First-principles data

Al₃VO₄Cl₄ (Fmm2, no. 42)
functional: rVV10
total magnetic moment per atom: 0.17 μB/atom